Computed values

Formula & Symmetry & Case & Theory & ΔEQ(Ir) [mm/s] & Main component Vzz of the EFG tensor at Ir [×10²¹ V/m²] & Ir quadrupolar asymmetry parameter ηQ \\
\hline
Ir2PdZn6 & #162 & 193Ir Mössbauer effect & DFT-r2SCAN & -4.24 & -27.5 & 0.00 \\